HSE06 hybrid DFT predicts that a substitutional Se impurity at the As site (Se_As) in orthorhombic SiAs2 in Pbam (site 4h at 0.05 0.89 0.5) has a charge-state transition level (0/+1) referenced to the VBM of 1.46 eV and a charge-state transition level (0/+1) under the CBM of 0.04 eV. DD-RSH-CAM predicts that Cu on the Ba site (Cu_Ba) in BaCu6Ge2S8 in Pbcm has a charge-state transition level (−1/0) referenced to the VBM of 0.69 eV, a charge-state transition level (−1/0) under the CBM of 1.90 eV, a charge-state transition level (−3/−1) referenced to the VBM of 2.36 eV and a charge-state transition level (−3/−1) under the CBM of 0.22 eV. r2SCAN with HSE06 band edges predicts that Zn on S's site in 10H-ZnS in P63mc (site 2a at 0 0 0.28) has a charge-state transition level (+1/+2) referenced to the VBM of 1.74 eV, a charge-state transition level (+1/+2) under the CBM of 1.64 eV, a charge-state transition level (0/+1) referenced to the VBM of 1.96 eV, a charge-state transition level (0/+1) under the CBM of 1.42 eV, a charge-state transition level (−1/0) referenced to the VBM of 2.89 eV and a charge-state transition level (−1/0) under the CBM of 0.49 eV. r2SCAN+rVV10 with HSE06 band edges predicts that a substitutional N impurity at the Te site (N_Te) in Y2TeSe2 in Immm (remark: further charges may be stable) has a charge-state transition level (−1/0) referenced to the VBM of 0.31 eV and a charge-state transition level (−1/0) under the CBM of 1.82 eV. HSE06 hybrid DFT gives a N interstitial (N_i) in Hf3O3N2 in Cm a charge-state transition level (+3/+5) referenced to the VBM of 0.91 eV, a charge-state transition level (+3/+5) under the CBM of 3.63 eV, a charge-state transition level (+1/+3) referenced to the VBM of 1.26 eV, a charge-state transition level (+1/+3) under the CBM of 3.29 eV, a charge-state transition level (0/+1) referenced to the VBM of 1.61 eV and a charge-state transition level (0/+1) under the CBM of 2.93 eV. DD-RSH-CAM gives a substitutional Si impurity at the Al site (Si_Al) in calcium ferrite-type MgAl2O4 (site 4c at 0.09 0.25 0.9) a charge-state transition level (−1/+1) referenced to the VBM of 7.62 eV and a charge-state transition level (−1/+1) under the CBM of 1.45 eV. r2SCAN+rVV10 with HSE06 band edges predicts that a vacancy on the Te sublattice (V_Te) in Ge5Te4S in Imm2 (site 4d at 0 0.1 0.13) (remark: further charges may be stable) has a charge-state transition level (−1/0) referenced to the VBM of 0.00 eV, a charge-state transition level (−1/0) under the CBM of 0.55 eV, a charge-state transition level (−2/−1) referenced to the VBM of 0.00 eV and a charge-state transition level (−2/−1) under the CBM of 0.55 eV. HSE06 hybrid DFT gives a vacancy on the O sublattice (V_O) in S2I2O11 in P2_1/c (site 4e at 0.08 0.67 0.68) (remark: further charges may be stable) a charge-state transition level (0/+2) referenced to the VBM of 1.45 eV and a charge-state transition level (0/+2) under the CBM of 2.88 eV. r2SCAN with HSE06 band edges predicts that a vacancy on the Mg sublattice (V_Mg) in cubic MgO2 (remark: further charges may be stable) has a charge-state transition level (0/+1) referenced to the VBM of 1.08 eV, a charge-state transition level (0/+1) under the CBM of 5.28 eV, a charge-state transition level (−1/0) referenced to the VBM of 1.80 eV, a charge-state transition level (−1/0) under the CBM of 4.55 eV, a charge-state transition level (−2/−1) referenced to the VBM of 2.47 eV and a charge-state transition level (−2/−1) under the CBM of 3.89 eV. r2SCAN+rVV10 with HSE06 band edges gives a Ge interstitial (Ge_i) in In2GeSe in I-42d (remark: further charges may be stable) a charge-state transition level (+1/+2) referenced to the VBM of 0.48 eV, a charge-state transition level (+1/+2) under the CBM of 0.01 eV, a charge-state transition level (0/+1) referenced to the VBM of 0.48 eV and a charge-state transition level (0/+1) under the CBM of 0.00 eV. HSE06 hybrid DFT predicts that H at an interstitial site (H_i) in PdSeO4 in C2/c (remark: further charges may be stable) has a charge-state transition level (−1/+1) referenced to the VBM of 1.51 eV and a charge-state transition level (−1/+1) under the CBM of 1.79 eV. r2SCAN+rVV10 with HSE06 band edges predicts that H at an interstitial site (H_i) in Ge2SiAs3 in C2/m has a charge-state transition level (−1/+1) referenced to the VBM of 0.56 eV and a charge-state transition level (−1/+1) under the CBM of 0.54 eV.